First-principles data

NaLiBe2As2 in P-3m1 was studied in PBEsol, where its elastic constant C13 equals 14.08 GPa, its elastic constant C33 equals 45.02 GPa, its elastic constant C44 equals 20.47 GPa, its Poisson's ratio (Hill average) equals 0.198, its longitudinal speed of sound in a polycrystal equals 5.449 km/s and its transverse speed of sound in a polycrystal equals 3.343 km/s.